Simulation summary

crystal & case & functional & remark & result \\
\hline
reduced-density amorphous InGaZnO$_{4}$ (ρ = 5.53 g cm⁻³) & H on metal at an O vacancy holding two H (charge 0) & r2SCAN & such values missed their lab check, which had only other elements; a learned potential made the glass; some sites aren't minima in HSE06; some sites include a lasting rearrangement of the glass & size of the quadrupole coupling C_Q of ²H (mean over the 3 sites where it's bonded to 1 In and 1 Ga) 0.069 MHz; size of the quadrupole coupling C_Q of ²H (mean over the 4 sites where it's bonded to 1 In and 1 Zn) 0.066 MHz \\
indium zinc oxide (amorphous, 1 In per 3 Zn) & H on metal at interstitial H (charge -1) & HSE06 on r²SCAN geometries & such values missed their lab check, which had only other elements; a learned potential made the glass; some sites include a lasting rearrangement of the glass; most sites probably have a lower form & size of the quadrupole coupling C_Q of ²H (mean over 16 sites) 0.053 MHz; size of the quadrupole coupling C_Q of ²H (lowest of 16 sites) 0.027 MHz; size of the quadrupole coupling C_Q of ²H (highest of 16 sites) 0.078 MHz; scatter (1σ) of the size of the quadrupole coupling C_Q of ²H (over 16 sites) 0.013 MHz \\